DFT results

- YZn2Al (Cmcm): r2SCAN cell volume per atom 18.5 Å^3/atom
- V3BaCs2F12 (C2/m, #12): r2SCAN+U abs(C_Q) for Ba 74.9 MHz, frequency of the uppermost Ba NQR line 39.6 MHz